Calculated properties

I/Al(110) with 2.2 I atoms nm⁻² adsorbed on the originally clean surface, removal of one surface atom as AlI(g), surface area of 0.90 nm² per cell | r2SCAN+rVV10 (remark: not checked against measurements; an upper bound) | ΔE$_{rem}$ (minimum over sites found, any ligands supplied by the surface) 2.84 eV
amorphous indium gallium zinc oxide with an atomic ratio of In:Ga:Zn = 3:1:2, O atom (neighbours In at 2.05 Å (which has 6 O), In at 2.11 Å (5 O), In at 2.20 Å (6 O)), pristine structure from quench run 3, 1 eV line broadening, absolute energy scale set by the measured peak of ZnO | r2SCAN with half a core hole (remark: such values missed their lab check; a learned potential made the glass) | O K-edge onset energy (σ = 0.25 Mb) 531.30 eV | O K-edge XAS intensity-weighted average energy (IWAE, 528–548 eV) 538.36 eV | position of the 1st of 2 absorption peaks at the O K edge 533.5 eV | hν at the 2nd of 2 O K-edge absorption maxima 535.8 eV
amorphous indium gallium zinc oxide with an atomic ratio of In:Ga:Zn = 10:1:1, O atom (neighbours In at 2.17 Å (which has 6 O), In at 2.18 Å (5 O), In at 2.33 Å (7 O), In at 2.59 Å (6 O)), pristine structure from quench run 2, 1 eV line broadening, absolute energy scale set by the measured peak of ZnO | r2SCAN with half a core hole (remark: such values missed their lab check; a learned potential made the glass) | O K-edge onset energy (σ = 0.25 Mb) 530.71 eV | O K-edge XAS intensity-weighted average energy (IWAE, 528–548 eV) 537.88 eV | position of the 1st of 3 absorption peaks at the O K edge 532.6 eV | hν at the 2nd of 3 O K-edge absorption maxima 536.8 eV | O K-edge XANES peak position (peak 3 of 3) 540.3 eV
CoAl [Pm-3m], free-standing 0.64 nm diameter [111] nanowire, 14 atoms per repeat, as Al7Co7 | PBEsol (remark: this method missed its lab check on elements' work functions) | work function Φ 4.54 eV